Calculated properties

Q: What does r2SCAN+U give for VMg2O4 (I41/amd)?
A: The E_form is -2.79 eV/atom.

Q: What does r2SCAN give for Hg4Cd30Te (P3)?
A: The E_form is -0.01 eV/atom.

Q: What does r2SCAN+rVV10 give for Th4InTe3 (Im-3m)?
A: The E_form is -0.96 eV/atom.

Task: estimate the r2SCAN result for ordered Sn0.75Ge0.25O2 (P21/c).
Answer: E_form -1.83 eV/atom

Q: What does r2SCAN give for ZrMgN2 (Fd-3m)?
A: The E_form is -1.59 eV/atom.

Q: What does r2SCAN give for NbAlPb2O6 (Fm-3m)?
A: The E_form is -2.35 eV/atom.

Q: What does r2SCAN give for TcBa2CsO6 (P21/c)?
A: The E_form is -2.23 eV/atom.

Q: What does r2SCAN+rVV10 give for VCuCs2Te4 (Fddd)?
A: The E_form is -0.76 eV/atom.

Task: estimate the r2SCAN result for Ga3Yb (P63/mmc).
Answer: E_form -0.49 eV/atom

Q: What does r2SCAN give for Bi4Ru10Hf12Na (P4/mmm)?
A: The E_form is -0.68 eV/atom.

Task: estimate the r2SCAN+rVV10 result for NiTiTe3 (P63mc).
Answer: E_form -0.49 eV/atom

Q: What does r2SCAN+rVV10 give for AcPb2IBrF5 (C2)?
A: The E_form is -2.88 eV/atom.

Q: What does vdW-DF3-opt2 give for BaSbTe2F (P4/nmm)?
A: The E_form is -1.60 eV/atom.

Q: What does HSE06 give for Ag3NaO4 (Pm-3n)?
A: The E_form is -0.19 eV/atom.

Q: What does r2SCAN+U give for Ca2CrTiO6 (P21/c)?
A: The E_form is -3.05 eV/atom.

Q: What does r2SCAN give for Sc3Ag4LuS8 (Pm)?
A: The E_form is -1.44 eV/atom.

Q: What does r2SCAN give for Au2Os5Hf6 (I4/mmm)?
A: The E_form is -0.69 eV/atom.

Q: What does r2SCAN give for Ge2Ta2O9 (C2/c)?
A: The E_form is -2.46 eV/atom.

Task: estimate the r2SCAN+rVV10 result for HgCd2TeSe2 (Cc).
Answer: E_form -0.50 eV/atom

Q: What does r2SCAN give for ZrLaN2 (R-3m)?
A: The E_form is -1.76 eV/atom.

Q: What does r2SCAN give for Al3CdAg4 (P3m1)?
A: The E_form is -0.01 eV/atom.

Task: estimate the r2SCAN result for YRbO2 (R-3m).
Answer: E_form -2.96 eV/atom

Q: What does r2SCAN give for GaIr2NiMg2 (Cmcm)?
A: The E_form is -0.44 eV/atom.

Task: estimate the r2SCAN+rVV10 result for CsSi3P2 (Cmc21).
Answer: E_form -0.33 eV/atom

Task: estimate the r2SCAN result for CeThO4 (Fd-3m).
Answer: E_form -3.95 eV/atom

Task: estimate the r2SCAN+rVV10 result for Zr9Sc12NaS24 (P-62m).
Answer: E_form -1.98 eV/atom

Q: What does r2SCAN+rVV10 give for NbScC2 (R-3m)?
A: The E_form is -0.78 eV/atom.

Task: estimate the r2SCAN+rVV10 result for SnIn17GdSe8S9 (P3m1).
Answer: E_form -0.57 eV/atom

Task: estimate the HSEsol result for ordered Hg0.5Zn0.5Se0.75S0.25 (C2).
Answer: E_form -0.59 eV/atom

Q: What does r2SCAN+U give for V3Y4SiO16 (Cm)?
A: The E_form is -3.19 eV/atom.

Task: estimate the r2SCAN result for TlF2 (P63mc).
Answer: E_form -2.00 eV/atom

Task: estimate the r2SCAN+rVV10 result for ordered Mg0.75Cd1.25HfO4 (C2).
Answer: E_form -2.70 eV/atom